First-principles data

Compound & System & Functional & Remark & Result \\
\hline
amorphous SiO2 surface with an OH density of 4.1 nm⁻² & reaction [C4H12NSi]* + Ru(acac)2(CO)2 → [C4H12NSi]Ru(acac)2(CO)* + CO (Ru(acac)2(CO)2 = bis(acetylacetonato)dicarbonylruthenium) at a full inhibitor layer of bis(dimethylamino)dimethylsilane (bound by SiMe2(NMe2)2 + H* → SiC4H12N* + C2H7N; 2.1 per nm²), 1.45 nm² cell & HSE06-D3(BJ)//r2SCAN+rVV10 & not checked against measurements; one patch of a glass that a learned potential made; the slab has a lower form & ETS − E(separated reactants) 1.44 eV; reaction barrier from the adsorbed state 2.29 eV; ΔE, separated reactants → adsorbed products 0.17 eV; ΔE_rxn (separated reactants → separated products) 0.37 eV \\
bare TiN(100) & reaction WCl5 → WCl4* + Cl* at a full inhibitor layer of butanethiol (bound by BuSH → C4H9S* + ½ H2; 5.6 per nm²), 1.78 nm² cell & optB88-vdW//r2SCAN+rVV10 & not checked against measurements; from a constrained structure, not a true saddle; the inhibitors move aside, over an unknown barrier; the reference layer relaxed to a lower form; the top may be a constrained point on the way into the layer & ETS − E(separated reactants) 1.91 eV; ΔETS = ETS(with inhibitor) − ETS(without inhibitor), best site on each surface 6.38 eV \\
bare Ru(0001) & reaction MoCl5 → MoCl5* (between the inhibitors) at a full inhibitor layer of butanal (bound by butanal → C4H7O* + ½ H2; 3.8 per nm²), 1.57 nm² cell & r2SCAN+rVV10 & not checked against measurements; the top may be a constrained point on the way into the layer & ETS − E(separated reactants) -1.43 eV \\
clean Mo(110) surface & reaction MoCl5 → MoCl4* + Cl* at a full inhibitor layer of 3-hexyne (bound by hexyne → C6H9* + ½ H2; 3.3 per nm²), 1.54 nm² cell & rev-vdW-DF2//r2SCAN+rVV10 & not checked against measurements; the top may be a constrained point on the way into the layer & ETS − E(separated reactants) -0.73 eV \\
amorphous TiO2 surface with an OH density of 4.1 nm⁻² & reaction O-H* + HfCl4 → O-HfCl3* + HCl at a full inhibitor layer of butylphosphonic acid (bound by BuPO3H2 + OH* → PC4H10O3* + H2O; 3.4 per nm²), less one molecule per cell,, 1.46 nm² cell & ωB97M-V//r2SCAN+rVV10 & not checked against measurements; from a constrained structure, not a true saddle; one patch of a glass that a learned potential made; the products lie above the transition state; the reference layer relaxed to a lower form & ETS − E(separated reactants) 0.60 eV; ΔETS = ETS(with inhibitor) − ETS(without inhibitor), best site on each surface 2.04 eV \\
non-crystalline Si3N4 with 4.3 surface NH2 and 4.3 surface NH per square nanometer & reaction N-H* + Ru(EtCp)2 → N-Ru(EtCp)* + EtCpH (Ru(EtCp)2 = bis(ethylcyclopentadienyl)ruthenium) at a full inhibitor layer of acetic acid (bound by AcOH + NH2* → C2H3O2* + NH3; 4.3 per nm²), less one molecule per cell,, 1.16 nm² cell & r2SCAN+rVV10 & not checked against measurements; a spectator ligand has slipped on or left its metal; an unconfirmed saddle; its edge-sharing tetrahedra may be unusually reactive; one patch of a glass that a learned potential made; the slab has a lower form & ETS − E(separated reactants) 2.22 eV; reaction barrier from the adsorbed state 3.19 eV; ΔETS = ETS(with inhibitor) − ETS(without inhibitor), best site on each surface 0.60 eV \\
amorphous HfO2 with 6.7 OH per nm² & reaction O-H* + Hf(NMe2)4 → O-Hf(NMe2)3* + HNMe2 (Hf(NMe2)4 = tetrakis(dimethylamido)hafnium) at a full inhibitor layer of aniline (bound by aniline + OH* → C6H6N* + H2O; 4.2 per nm²), 1.19 nm² cell & rev-vdW-DF2//r2SCAN+rVV10 & not checked against measurements; a surface atom is drawn up, over an unknown barrier; an unconfirmed saddle; one patch of a glass that a learned potential made & ETS − E(separated reactants) 1.70 eV; reaction barrier from the adsorbed state 2.34 eV; ΔETS = ETS(with inhibitor) − ETS(without inhibitor), best site on each surface 3.37 eV \\
Cu2O(100) with 5.6 bridging OH per 100 Å² (model for the native oxide on copper) & reaction [C2H3O2]* + Hf(NMe2)4 → NMe2* + [C2H3O2]Hf(NMe2)3* (Hf(NMe2)4 = tetrakis(dimethylamido)hafnium) at a full inhibitor layer of acetic acid (bound by AcOH + OH* → C2H3O2* + H2O; 5.6 per nm²), 1.43 nm² cell & optB88-vdW//r2SCAN+rVV10 & not checked against measurements; an unconfirmed saddle & ETS − E(separated reactants) 0.88 eV; reaction barrier from the adsorbed state 1.50 eV \\
SiOₓ (amorphous, x = 1.5, cell formula Si44O66) & reaction Si-Si + H2O → Si-OH + H-Si of one molecule with one Si-Si bond, at one 2.41 Å bond picked for a low transition state, with the attacked Si bonded to 2 O and 2 Si, and the leaving Si to 4 Si at angles of 97°, 118° and 121° to the bond & r2SCAN on r2SCAN+rVV10 geometries & barely checked against measurements; the glass is a bond-switching model; probably about 0.2 eV too low, to judge by coupled cluster on molecules & energy of the transition state with respect to the separated reactants (free molecule and glass) 1.35 eV; activation energy relative to the molecule's lowest-energy state next to the bond 1.22 eV \\
model of the native oxide film on cobalt, wurtzite CoO(0001) with bridging OH at a surface density of 5.7 nm⁻² & reaction MoCl5 → MoCl4* + Cl* at a full inhibitor layer of acetylacetone (enol) (bound by Hacac + OH* → C5H7O2* + H2O; 2.8 per nm²), less one molecule per cell,, 1.40 nm² cell & r2SCAN+rVV10 & not checked against measurements & ETS − E(separated reactants) -3.42 eV; reaction barrier from the adsorbed state 1.16 eV; ΔETS = ETS(with inhibitor) − ETS(without inhibitor), best site on each surface 0.66 eV \\
amorphous WO3 with 4.1 OH per nm² (a model of tungsten's native oxide) & reaction O-H* + Ru(tmm)(CO)3 → O-Ru(CO)3(tmm·H)* (Ru(tmm)(CO)3 = tricarbonyl(trimethylenemethane)ruthenium) at a full inhibitor layer of trimethoxy(propyl)silane (bound by Si(nPr)(OMe)3 + H* → SiC5H13O2* + CH4O; 2.0 per nm²), 1.46 nm² cell & HSE06-D3(BJ)//r2SCAN+rVV10 & not checked against measurements; a structure isn't fully relaxed; from a constrained structure, not a true saddle; one patch of a glass that a learned potential made; other bonds change too; the true top may be higher & ETS − E(separated reactants) 0.76 eV; reaction barrier from the adsorbed state 1.34 eV; ΔETS = ETS(with inhibitor) − ETS(without inhibitor), best site on each surface 0.58 eV \\
bare Cu(111) & reaction HfCl4 → HfCl3* + Cl* at a full inhibitor layer of acetic acid (bound by AcOH → C2H3O2* + ½ H2; 6.7 per nm²), 1.48 nm² cell & r2SCAN+rVV10 & not checked against measurements; from a constrained structure, not a true saddle; the inhibitors move aside, over an unknown barrier; the top may be a constrained point on the way into the layer & ETS − E(separated reactants) -0.61 eV; ΔETS = ETS(with inhibitor) − ETS(without inhibitor), best site on each surface 0.50 eV \\
amorphous SiO2 with one OH group to six Si (modelled as Si36O75H6) & reaction Si-O + H2O → Si-OH + H-O of one molecule with one Si-O bond, at one 1.63 Å bond picked for a low transition state, with the attacked Si bonded to 4 O, and the leaving O to 2 Si at an angle of 138° to the bond & r2SCAN on r2SCAN+rVV10 geometries & barely checked against measurements; the glass is a bond-switching model; probably about 0.2 eV too low, to judge by coupled cluster on molecules & energy of the transition state with respect to the separated reactants (free molecule and glass) 0.48 eV; activation energy relative to the molecule's lowest-energy state next to the bond 0.73 eV \\
bare (010) surface plane of NiSi (Pnma indexing, shortest cell edge along b) & reaction [C4H9S]* + HfCl4 → Cl* + [C4H9S]HfCl3* at a full inhibitor layer of butanethiol (bound by BuSH → C4H9S* + H*; 4.4 per nm²), 1.13 nm² cell & r2SCAN+rVV10 & not checked against measurements; the slab has a lower form & ETS − E(separated reactants) 0.04 eV; reaction barrier from the adsorbed state 0.66 eV \\
organosilicate glass (SiCOH) with two methyl groups to three Si (modelled as Si27C18O45H54) & reaction Si-CH3 + H2S → Si-SH + CH4 of one molecule with one Si-CH3 bond, at one 1.83 Å bond picked as typical, with the attacked Si bonded to 3 O and 1 C, and the leaving C to 3 H and 1 Si at angles of 109°, 110° and 113° to the bond & r2SCAN+rVV10 & barely checked against measurements; the glass is a bond-switching model; other bonds change too; probably about 0.2 eV too low, to judge by coupled cluster on molecules & energy of the transition state with respect to the separated reactants (free molecule and glass) 2.17 eV; activation energy relative to the molecule's lowest-energy state next to the bond 2.59 eV \\
amorphous Al2O3 surface with an OH density of 7.2 nm⁻² & reaction Mo(cht)(CO)3 → Mo(cht)(CO)2* + CO (Mo(cht)(CO)3 = tricarbonyl(cycloheptatriene)molybdenum) at a full inhibitor layer of ethanol (bound by EtOH + OH* → C2H5O* + H2O; 5.4 per nm²), 1.11 nm² cell & ωB97M-V//r2SCAN+rVV10 & not checked against measurements; from a constrained structure, not a true saddle; one patch of a glass that a learned potential made; the slab has a lower form & ETS − E(separated reactants) 4.35 eV; reaction barrier from the adsorbed state 5.12 eV; ΔETS = ETS(with inhibitor) − ETS(without inhibitor), best site on each surface 4.17 eV \\
clean W(110) surface & reaction HfCp(OMe)3 → Hf(C5H5)(OMe)2* + OMe* (HfCp(OMe)3 = (cyclopentadienyl)trimethoxohafnium) at a full inhibitor layer of acetylacetone (enol) (bound by Hacac → C5H7O2* + ½ H2; 2.7 per nm²), 1.48 nm² cell & r2SCAN+rVV10 & not checked against measurements & ETS − E(separated reactants) 1.69 eV; reaction barrier from the adsorbed state 2.36 eV; ΔETS = ETS(with inhibitor) − ETS(without inhibitor), best site on each surface 5.00 eV; ΔE, separated reactants → adsorbed products 0.43 eV \\
hydroxylated monoclinic ZrO2(-111), with 4.5 bridging OH per nm² & reaction O-H* + MoOF4 → O-MoF4(OH)*, 1.33 nm² cell & optB88-vdW//r2SCAN+rVV10 & r2SCAN+rVV10 missed its lab check on barriers; other bonds change too & ETS − E(separated reactants) -1.18 eV \\
amorphous MoO3 with 4.1 OH per nm² (a model of molybdenum's native oxide) & reaction O-[C6H11]* + MoCl5 → O-MoCl4* + [C6H11]Cl at a full inhibitor layer of 3-hexyne (bound by hexyne + H* → C6H11*; 2.7 per nm²), less one molecule per cell,, 1.46 nm² cell & HSE06-D3(BJ)//r2SCAN+rVV10 & not checked against measurements; from a constrained structure, not a true saddle; one patch of a glass that a learned potential made & ETS − E(separated reactants) 1.12 eV; reaction barrier from the adsorbed state 1.65 eV \\
clean Co(0001) surface & reaction [C6H17N2Si]* + Hf(NMe2)4 → NMe2* + [C6H17N2Si]Hf(NMe2)3* (Hf(NMe2)4 = tetrakis(dimethylamido)hafnium) at a full inhibitor layer of bis(dimethylamino)dimethylsilane (bound by SiMe2(NMe2)2 → SiC6H17N2* + ½ H2; 0.7 per nm²), 1.47 nm² cell & r2SCAN+rVV10 & not checked against measurements; from a constrained structure, not a true saddle & ETS − E(separated reactants) 0.85 eV; reaction barrier from the adsorbed state 2.74 eV \\
organosilicate glass (SiCOH) with CH3/Si = 1/3 (Si30C10O55H30 model) & reaction Si-O + HCl → Si-Cl + H-O of one molecule with one Si-O bond, lowest found in a search over such bonds & r2SCAN on r2SCAN+rVV10 geometries & barely checked against measurements; the glass is a bond-switching model; probably about 0.2 eV too low, to judge by coupled cluster on molecules & energy of the transition state with respect to the separated reactants (free molecule and glass) 0.99 eV \\
hydrogenated amorphous silicon carbonitride (SiCN:H) with 39% H (modelled as Si36N22C28H54) & reaction Si-N + CH3OH → Si-OCH3 + H-N of one molecule with one Si-N bond, at one 1.76 Å bond picked as typical, with the attacked Si bonded to 4 N, and the leaving N to 1 H and 2 Si at angles of 112° and 113° to the bond & rev-vdW-DF2 on r2SCAN+rVV10 geometries & barely checked against measurements; the glass is a bond-switching model; probably about 0.2 eV too low, to judge by coupled cluster on molecules; the highest of 2 saddles & energy of the transition state with respect to the separated reactants (free molecule and glass) 2.30 eV; activation energy relative to the molecule's lowest-energy state next to the bond 2.92 eV \\
Si(100)-(2×1):H with one H per dimer atom & reaction Si-H* + Mo(PhEt)2 → Si-Mo(PhEt)(PhEt·H)* (Mo(PhEt)2 = bis(ethylbenzene)molybdenum), 1.18 nm² cell & optB88-vdW//r2SCAN+rVV10 & r2SCAN+rVV10 missed its lab check on barriers; a lower path may exist; a structure isn't fully relaxed; crowded by its periodic images; the saddle may be that of another motion & ETS − E(separated reactants) 0.41 eV \\
amorphous Ta2O5 surface with an OH density of 4.7 nm⁻² & reaction O-H* + HfCl4 → O-HfCl3* + HCl at a full inhibitor layer of acetylacetone (enol) (bound by Hacac + OH* → C5H7O2* + H2O; 3.1 per nm²), less one molecule per cell,, 1.27 nm² cell & r2SCAN+rVV10 & not checked against measurements; from a constrained structure, not a true saddle; one patch of a glass that a learned potential made; the slab has a lower form & ETS − E(separated reactants) -1.72 eV; reaction barrier from the adsorbed state 0.86 eV; ΔETS = ETS(with inhibitor) − ETS(without inhibitor), best site on each surface -0.34 eV \\